Zn4LaMg2(100) surface in I4/mmm, tetragonal, slab thickness = 10.4 Å; optB88-vdW; work function 3.38 eV
RhCo, (110) film, about 9 Å thick ({100} on the underlying cubic axes), with Nb for the outermost Co; DFT (PBEsol); mean distance to the nearest neighbour 2.555 Å; height between the outermost atoms 7.651 Å; distance from a replaced site to the nearest atom of the rest of the film 2.555 Å
MgScNb2N4 in P2/m, neutral Sc-on-Mg antisite, 32-atom cell; r2SCAN meta-GGA; mean outward shift of the defect site's first shell of neighbours 0.002 Å; largest shift of a host atom 0.133 Å
AgCoHf4 in P4/mmm, tetragonal; MACE-MPA-0 (machine-learned potential); formation energy -0.18 eV/atom